Formula & Space group & System & Functional & Result \\
\hline
YSc2In2N5 & R-3m & - & GGA-PBEsol & volume 12.3 Å³ per atom \\
Al2AsGaP2 & P3m1 & +2% uniaxial strain along [11-20] & HSE06@PBE & calculated band gap 1.75 eV \\